DFT results

crystal & space group & theory & remark & formation energy from the elements [eV atom⁻¹] & experimental value \\
\hline
YLaSi2 & Amm2 & DFT (r2SCAN) & - & -0.8 & - \\
Cd1 Li1 P1 Se4 & I4̄, no. 82 & PET-OMat-S (machine-learned potential) & - & -0.5 & - \\
intermetallic LaPt₂Cu₂ & P4/mmm, no. 123 & MS2 & - & -0.5 & - \\
cristobalite-type GeO₂ & P4₁2₁2, no. 92 & WC & - & -1.6 & GeO2 (phase not stated): formation enthalpy = -580 kJ/mol (298 K) \\
hexagonal LiO & - & DFT (r2SCAN) & - & -1.5 & formation enthalpy = -151.2 kcal/mol for Li2O2 (298 K) \\
lithium magnesium cadmium nitride Li₂MgCdN₂ & R3m, no. 160 & DFT (LDA) & doubtful: it includes the strain energy of another functional's geometry & -0.5 & - \\
aluminum hafnium titanium oxide Al₄HfTiO₁₀ & Amm2, no. 38 & DFT (LDA) & doubtful: it includes the strain energy of another functional's geometry & -3.5 & - \\
intermetallic Pt₃CdAg & P2/m, no. 10 & hybrid DFT (HSE06) & - & -0.2 & - \\
barium strontium tungsten oxide BaSrW₂O₈ & I4̄m2, no. 119 & r2SCAN+rVV10 & - & -2.8 & - \\
Ge5 Pb1 Sn2 & R3m, no. 160 & PET-MAD-S 1.6 (machine-learned potential) & - & 0.1 & - \\
SrZn2GaSi & I4mm & PET-OMat-S (machine-learned potential) & - & -0.4 & - \\
sodium aluminum sulfide NaAlS₂ & C2/c, no. 15 & DFT (LDA) & - & -1.3 & - \\
As1 Cu3 S4 & P4̄3m, no. 215 & DFT (LDA) & - & -0.3 & As1 Cu3 S4 (enargite, Pmn21): formation enthalpy = -179 kJ/mol, or -0.2319 eV/atom (298.15 K) \\
H1 Mg2 Sb1 & P4/nmm, no. 129 & DFT (LDA) & - & -0.3 & - \\
H2 In1 S2 Tl1 & P1̄, no. 2 & r2SCAN+D3(BJ) & - & -0.4 & - \\
ordered Hf₀.₂₅Ti₀.₇₅Zn & I4/mmm, no. 139 & SevenNet-l3i5 (machine-learned potential) & doubtful: it relaxed to a cell whose proportions differ from the given one's by over 8% & -0.2 & - \\
CaRuZn & Imma & DFT (PBEsol) & - & -0.1 & - \\
Al3 As1 In1 P3 & P3m1, no. 156 & hybrid DFT (HSE06) & - & -0.6 & - \\
KRhO2 & Fd-3m & DFT (LDA) & doubtful: it includes the strain energy of another functional's geometry & -1.3 & - \\
intermetallic AlZr₂Ti & P4/mmm, no. 123 & DFT (r2SCAN) & - & -0.2 & - \\
Mg1 S3 Si1 & R3̄, no. 148 & DFT (PBEsol) & - & -0.9 & - \\
barium chloride BaCl₂ & P6̄2m, no. 189 & MACE-MPA-0+D3(BJ) (machine-learned potential) & - & -2.8 & BaCl2 (Pnma): formation enthalpy = -205.28 kcal/mol (291 K) \\
intermetallic YTi₂Al₄ & I4/mmm, no. 139 & MACE-MPA-0 (machine-learned potential) & - & -0.4 & - \\
intermetallic TaNb₂W₃ & Amm2, no. 38 & PET-OMAD-S (machine-learned potential) & - & -0.1 & - \\